- non-crystalline SiO₂ carrying 4.1 OH per nm² of surface, C atom (in a molecule with no bond to the surface; bonded to 2 C and F; one of 2 alike) of intact adsorbed hexafluorobutadiene, adsorbate coverage of 0.69 per nm²: r2SCAN ΔSCF on r2SCAN+rVV10 geometries (remark: not checked against measurements; one small patch, and a learned potential made the glass; the surface is metastable, as it has a lower form) core-level C 1s binding-energy shift (relative to C bonded to 2 C and F in gaseous C4F6) -0.76 eV, initial-state part of the C 1s shift (relative to C bonded to 2 C and F in gaseous C4F6) 0.04 eV, final-state (screening) part of the C 1s shift (relative to C bonded to 2 C and F in gaseous C4F6) -0.80 eV